- orthorhombic TaScO2F4 (space group #38): HSE06 calculated bandgap 3.8 eV
- rhombohedral ScRbS2 (space group #166): r2SCAN+rVV10 calculated E_P at the smallest direct gap 2.06 eV
- HgBr (space group I4/mmm): r²SCAN conduction-band density of states effective mass 0.77 m_e, lightest principal electron mass 0.16 m_e, heaviest principal electron mass 0.86 m_e, CB to CB+1 separation ΔE at the CBM k-point 4.85 eV, DOS effective mass m_d* for holes 4.13 m_e, smallest principal effective mass of holes 0.63 m_e
- hexagonal tungsten monohydride (space group #194): r²SCAN ΔE_f 0.2 eV/atom
- monoclinic GaMg4NaP4 (space group #12), gap: HSE06, wavelength: 589, thickness: 500: an independent-particle absorption spectrum (r2SCAN, shifted to HSE06's gap) calculated blueshift of the optical absorption onset from the electronic band gap 0.89 eV, RI at 589 nm 3.06, refractive-index anisotropy at 589 nm 0.133
- Ga2Te5 (space group I4/m): r2SCAN+rVV10 density 5.85 g/cc, E_compound − E_competing phases -16 meV/atom, E_coh 2.92 eV/atom; vs expt.: density = 5.85 g/cm³ (tetragonal)
- 1T-platinum ditelluride: vdW-DF-cx density 10.18 g/cc, E_compound − E_competing phases -74 meV/atom, D(E_F) 0.46 per eV per atom; vs expt.: density = 10.16 g/cm³ (moncheite)
- rhombohedral bismuth(III) fluoride (space group #148): HSE06 calculated minimum direct band gap 6.22 eV, calculated electronic band gap E_g with SOC included 5.30 eV